Computed values

formula & space group & system & functional & remark & result \\
\hline
0.5 ML O(3-fold hollow)/Mo(110)-(2×1) & - & surface Mo atom (bonded to 2 O and 10 Mo, and to O of the adsorbate; 1.1 Å below the adsorbate-free surface's top heavy atom) beside reacted W(CO)6 (split into C5O5W (on Mo and O) and CO (on Mo)), coverage 0.89 per nm² & r²SCAN on r²SCAN+rVV10 geometries & other products may be lower & Mo Bader charge (ground state) 0.68 e; final-state Bader charge of Mo, including the core-hole charge 0.22 e \\
single Mo atom on freestanding 1H-WS$_2$ monolayer with one S vacancy in the top S layer & - & where it lands from below & r²SCAN+rVV10 & - & Q$_B$(Mo) 0.86 e; local magnetic moment on the Mo atom from Hirshfeld partitioning 3.81 Bohr magnetons; total magnetisation 4 Bohr magnetons; shortest Mo-S distance 2.43 Å; shortest Mo-W distance 2.93 Å \\
interstitial Mo in fluorinated silica glass (SiOF) containing 7% F & - & charge +2, mean over cells' lowest sites & r2SCAN meta-GGA & the glass is a bond-switching model & Q$_B$(Mo) 1.54 e; total magnetisation 4 Bohr magnetons \\
clean ($\bar{1}$11) face of HfO$_2$ in the monoclinic phase & - & Mo atom (in ClMoO2; bonded to 2 O and Cl, and to 2 O of the surface) of the adsorbed product of the step MoO2Cl2 → MoO2Cl* + Cl*, coverage 0.76 per nm² & r²SCAN on r²SCAN+rVV10 geometries & the product may have lower forms; less sure, as electrons probably drifted into a level that the hole pulls down & final-state Bader charge of Mo, including the core-hole charge 2.24 e; number of electrons gained by the adsorbate on core-hole formation from Bader analysis, which overestimates the charge transfer 0.66 \\
single Mo atom on S-deficient freestanding monolayer 1T-ZrS$_2$, one S atom removed from the top surface & - & where it lands from below & r²SCAN+rVV10 & - & Q$_B$(Mo) 0.39 e; local magnetic moment on the Mo atom from Hirshfeld partitioning 1.43 Bohr magnetons; total magnetisation 2 Bohr magnetons; shortest Mo-S distance 2.33 Å; shortest Mo-Zr distance 2.89 Å \\
SiO$_2$ (amorphous, 4.1 surface OH per nm²) & - & Mo atom (in C8H25MoN4; bonded to 4 N, and to 2 O of the surface) of reacted Mo(NMe2)4 (turned into C8H25MoN4 (with H from the slab, on O)), coverage 0.69 per nm² & r²SCAN on r²SCAN+rVV10 geometries & one small patch, and a learned potential made the glass; the surface is metastable, as it has a lower form; other products may be lower & Mo Bader charge (ground state) 1.88 e; final-state Bader charge of Mo, including the core-hole charge 1.69 e; number of electrons gained by the adsorbate on core-hole formation from Bader analysis, which overestimates the charge transfer 0.14 \\
Mo interstitial in carbon-doped oxide (SiCOH) with CH3:Si = 2:3 & - & charge +1, mean over cells & r2SCAN meta-GGA & the glass is a bond-switching model & Q$_{Bader}$(Mo) at the initial minimum of the migration path 1.32 e; net spin moment at the start of migration 3.5 Bohr magnetons; d$_{NN}$(Mo) in the initial state of migration 1.82 Å; strain energy of the amorphous host at the initial state of the hop 4.36 eV \\
CoSi$_2$ & Fm$\bar{3}$m & interstitial Mo (Mo$_{i}$) diffusion & r2SCAN meta-GGA & - & q$_{Bader}$(Mo) at the transition state 0.08 e; μ(Mo) at the transition state 0.0 Bohr magnetons; defect relaxation volume in the saddle-point configuration 14.9 Å^3; d$_{min}$(Mo-Si) at the TS 2.34 Å; d$_{min}$(Mo-Co) at the TS 2.82 Å \\
single interstitial Mo atom in a-TiO$_2$ & - & charge +6, mean over cells & r2SCAN meta-GGA & a learned potential made the glass; a saddle is unconfirmed & atoms-in-molecules charge of Mo at the migration TS 2.75 e; total spin magnetic moment at the top of the migration barrier 0 Bohr magnetons; d$_{min}$(Mo–X), X = any atom, migration saddle point 1.74 Å; host strain energy at the saddle point of the hop 15.21 eV \\
(NH$_2$ + H)/GaN(10$\bar{1}$0) (one Ga-NH$_2$ bond per top Ga, one N-H bond per top N) & - & Mo atom (in ClMoO2; bonded to 2 O and Cl, and to 2 N of the surface) of the adsorbed product of the step N-H* + MoO2Cl2 → N-MoO2Cl* + HCl, coverage 1.01 per nm² & r²SCAN on r²SCAN+rVV10 geometries & the product may have lower forms & Mo Bader charge (ground state) 2.50 e \\
single interstitial Mo atom in a-Ni$_{50}$Zr$_{50}$ & - & relaxed from the largest voids, mean over sites & r2SCAN meta-GGA & a learned potential made the glass & Bader charge of Mo at the saddle point of the lowest-barrier hop -0.79 e; atomic volume of Mo from Bader analysis, saddle point of the easiest hop 20.9 Å^3; m_Mo at the transition state (TS) of the lowest-barrier hop 0.0 Bohr magnetons; minimum Mo–neighbour separation at the saddle point of the most facile hop 2.43 Å \\
HfN & Fm$\bar{3}$m & vacancy-mediated Mo diffusion, on Hf's site, paired with a vacancy of Hf & r2SCAN meta-GGA & - & Bader charge on Mo in the most stable configuration 1.03 e; magnetic moment of the molybdenum atom in the minimum-energy configuration 0.0 Bohr magnetons; defect relaxation volume in the ground state -5.3 Å^3; shortest Mo–N interatomic distance in the most stable configuration 2.27 Å \\
TiRu & Pm$\bar{3}$m & vacancy-mediated Mo diffusion, on Ti's site, paired with a vacancy of Ti & r2SCAN meta-GGA & - & Bader charge on Mo in the most stable configuration 0.62 e; magnetic moment of the molybdenum atom in the minimum-energy configuration 0.0 Bohr magnetons; defect relaxation volume in the ground state -6.0 Å^3; shortest Mo–Ru interatomic distance in the most stable configuration 2.59 Å; shortest Mo–Ti interatomic distance in the most stable configuration 3.07 Å \\
InGaZnO$_4$ (amorphous, 6.9 surface OH per nm²) & - & Mo atom (bonded to 6 F, and to O of the surface) of intact adsorbed MoF6, coverage 0.86 per nm² & r²SCAN on r²SCAN+rVV10 geometries & one small patch, and a learned potential made the glass; the surface is metastable, as it has a lower form; at best metastable, as a reacted form is lower; a bond of the surface opens & Mo Bader charge (ground state) 3.07 e \\
Mo(110)/a-Al$_2$O$_3$/Mo(110) & - & Mo atom (bonded to 10 Mo at 2.63 to 3.14 Å and 2 Al at 2.88 to 3.00 Å; in the electrode's outer plane) in a stack & r2SCAN meta-GGA & one small model of the interface; the stack has a lower, rebuilt form & Mo Bader charge (ground state) -0.04 e \\
Mo at an Ta site in a-Ta$_{50}$N$_{32}$O$_{18}$ & - & mean over sites & r2SCAN meta-GGA & a learned potential made the glass & Q$_B$(Mo) 0.68 e; Mo Bader volume 14.6 Å^3; local magnetic moment of Mo 0.0 Bohr magnetons; distance from Mo to its nearest neighbor 2.08 Å \\
surface-hydroxylated anatase TiO$_2$(001) (4.7 OH_t/nm²) & - & Mo atom (in F5Mo; bonded to 5 F, and to O of the surface) of reacted MoF6 (split into F5MoO (with O from the slab, on Ti) and F (on Ti)), coverage 0.78 per nm² & r²SCAN on r²SCAN+rVV10 geometries & the real surface's full reconstruction is left out; other products may be lower; less sure, as electrons probably drifted into a level that the hole pulls down & final-state Bader charge of Mo, including the core-hole charge 2.71 e; number of electrons gained by the adsorbate on core-hole formation from Bader analysis, which overestimates the charge transfer 0.90 \\
one Mo adatom on freestanding monolayer h-BN with a ring vacancy of six atoms whose 6 edge atoms each bear one H & - & where it lands & r²SCAN+rVV10 & - & Q$_B$(Mo) 0.13 e; local magnetic moment on the Mo atom from Hirshfeld partitioning 5.55 Bohr magnetons; total magnetisation 6 Bohr magnetons; shortest Mo-B distance 2.86 Å \\
Ru(0001) surface with a monolayer of hydrogen adsorbed at fcc hollow sites & - & Mo atom (in C8H25MoN4; bonded to 4 N, and to Ru of the surface) of reacted Mo(NMe2)4 (turned into C8H25MoN4 (with H from the slab, on Ru)), coverage 0.99 per nm² & r²SCAN on r²SCAN+rVV10 geometries & other products may be lower & Mo Bader charge (ground state) 1.82 e; final-state Bader charge of Mo, including the core-hole charge 1.39 e; number of electrons gained by the adsorbate on core-hole formation from Bader analysis, which overestimates the charge transfer 1.18 \\
2H-MoS2 & P63/mmc & vacancy of S, 2H polytype, at the measured lattice, charge 0 & r2SCAN meta-GGA & the vacancy's electrons may be shared out unevenly & q$_{Bader}$(Mo) averaged over 3 atoms 2.4 Å from the defect center 1.09 e; q$_{Bader}$(S) averaged over 6 atoms 3.1 Å from the defect center -0.64 e; Bader partial charge q on one sulfur atom lying 3.2 Å from the defect center -0.65 e; q$_{Bader}$(S) averaged over 3 atoms 3.6 Å from the defect center -0.62 e; q$_{Bader}$(Mo) averaged over 2 atoms 3.9 Å from the defect center 1.24 e; Bader partial charge q on one molybdenum atom lying 4.0 Å from the defect center 1.23 e \\
ScAl$_3$ & Pm$\bar{3}$m & Mo substituting for Sc at the (111) coherent twin boundary, a mirror twin & r²SCAN (VASP) & - & Bader charge on Mo at the site closest to the fault plane -1.4 e; closest molybdenum–aluminum contact at the position nearest the plane of the fault 2.813 Å; off-center displacement of Mo at the site closest to the fault plane 0.00 Å; Q$_{Bader}$(Mo), far from the fault -1.4 e; shortest Mo–Al bond length far from the fault 2.835 Å; distance of the Mo atom from its ideal site in the bulk-like region far from the fault 0.00 Å \\
adsorbate-free Ir(111) & - & Mo atom (in C4MoO4; bonded to 4 C, and to 3 Ir of the surface) of reacted Mo(CO)6 (split into C4MoO4 (on Ir) and 2 × CO (on Ir)), coverage 0.98 per nm² & r²SCAN on r²SCAN+rVV10 geometries & other products may be lower & Mo Bader charge (ground state) 1.30 e; final-state Bader charge of Mo, including the core-hole charge 0.92 e; number of electrons gained by the adsorbate on core-hole formation from Bader analysis, which overestimates the charge transfer 1.03 \\
single interstitial Mo atom in a-Ta$_4$N & - & relaxed from the largest voids, mean over sites & r2SCAN meta-GGA & a learned potential made the glass & Bader charge of Mo at the saddle point of the lowest-barrier hop -0.05 e; atomic volume of Mo from Bader analysis, saddle point of the easiest hop 17.8 Å^3; m_Mo at the transition state (TS) of the lowest-barrier hop 0.0 Bohr magnetons; minimum Mo–neighbour separation at the saddle point of the most facile hop 2.20 Å \\
hydroxylated α-Al2O3(0001), with 15.3 bridging OH per nm² & - & Mo atom (in Cl3HMoO; bonded to O and 3 Cl, and to O of the surface) of the adsorbed product of the step O-MoCl4* + H2O → O-MoCl3(OH)* + HCl (earlier: MoCl5 binds at O-H and loses Cl as HCl), coverage 0.73 per nm² & r²SCAN on r²SCAN+rVV10 geometries & the product may have lower forms & Mo Bader charge (ground state) 2.27 e; local spin moment m$_s$(Mo) in the ground state 0.86 Bohr magnetons \\